Simulation summary

interstitial oxygen just below the silicon-terminated (10-12) surface of TaSi2, weakest-bound O at 4.9 atoms/nm² (5/cell), most stable site at 2.15–4.3 Å depth, others still adsorbed by r²SCAN+rVV10 on rescaled rev-vdW-DF2 geometries (remark: the same calculation in rev-vdW-DF2 missed its lab check on pure metals) => energy referenced to oxygen adsorbed on the surface 3.14 eV
subsurface interstitial O under the Si-terminated C54-TiSi2(111) surface, axes a < b < c, the most weakly bound atom of an adsorbed layer of 10.3 O atoms/nm² (7 per cell), with the others left on the surface, most stable site 2.15 to 4.3 Å deep by r²SCAN+rVV10 on rescaled rev-vdW-DF2 geometries (remark: the same calculation in rev-vdW-DF2 missed its lab check on pure metals; the clean surface is partly reconstructed; reference state: metastable, as a structure with one of the layer's atoms under the surface lies lower) => energy referenced to oxygen adsorbed on the surface 2.34 eV
subsurface interstitial O under the Si-terminated IrSi(011) surface, axes b < a < c, the most weakly bound atom of an adsorbed layer of 5.1 O atoms/nm² (4 per cell), with the others left on the surface, most stable site 2.15 to 4.3 Å deep by RPBE on rescaled rev-vdW-DF2 geometries (remark: the same calculation in rev-vdW-DF2 missed its lab check on pure metals; the layer reconstructs the surface, and other reconstructions may be lower; a whole plane shifted sideways, so it may depend on the slab's size; metastable, as a structure with another adatom moved lies lower; reference state: metastable, as a structure with a displaced host atom lies lower) => energy referenced to oxygen adsorbed on the surface 2.00 eV
interstitial O atom in the subsurface layers of the Ni/Si-terminated NiSi(111) slab, axes b < a < c, the most weakly bound atom of an adsorbed layer of 10.4 O atoms/nm² (8 per cell), with the others left on the surface, most stable site 2.15 to 4.3 Å deep by BEEF-vdW on rescaled rev-vdW-DF2 geometries (remark: the same calculation in rev-vdW-DF2 missed its lab check on pure metals; the layer reconstructs the surface, and other reconstructions may be lower) => energy referenced to oxygen adsorbed on the surface 2.44 eV
interstitial oxygen just below the aluminum-terminated (110) surface of Al3Ti, least tightly bound of 4 adsorbed O per cell (5.7 per nm²), incorporated at its most favorable site up to 2.15 Å into the slab, with the others kept on the surface by RPBE on rescaled rev-vdW-DF2 geometries (remark: the same calculation in rev-vdW-DF2 missed its lab check on pure metals; reference state: metastable, as a structure with another adatom moved lies lower) => energy referenced to oxygen adsorbed on the surface 0.41 eV
subsurface interstitial O under the stepped Ir(211) surface, the most weakly bound atom of an adsorbed layer of 9.6 O atoms/nm² (7 per cell), with the others left on the surface, most stable site 2.15 to 4.3 Å deep by r²SCAN+rVV10 on rescaled rev-vdW-DF2 geometries (remark: the same calculation in rev-vdW-DF2 missed its lab check on pure metals) => energy referenced to oxygen adsorbed on the surface 2.89 eV
subsurface interstitial O under the Al/Rh-terminated RhAl(110) surface, the most weakly bound atom of an adsorbed layer of 5.3 O atoms/nm² (4 per cell), with the others left on the surface, most stable site up to 2.15 Å deep by r²SCAN+rVV10 on rescaled rev-vdW-DF2 geometries (remark: the same calculation in rev-vdW-DF2 missed its lab check on pure metals) => energy referenced to oxygen adsorbed on the surface 2.28 eV
interstitial O atom in the subsurface layers of the Al/Ir-terminated IrAl(110) slab, least tightly bound of 3 adsorbed O per cell (5.9 per nm²), incorporated at its most favorable site up to 2.15 Å into the slab, with the others kept on the surface by RPBE on rescaled rev-vdW-DF2 geometries (remark: the same calculation in rev-vdW-DF2 missed its lab check on pure metals; metastable, as a structure with another adatom moved lies lower) => energy referenced to oxygen adsorbed on the surface 2.73 eV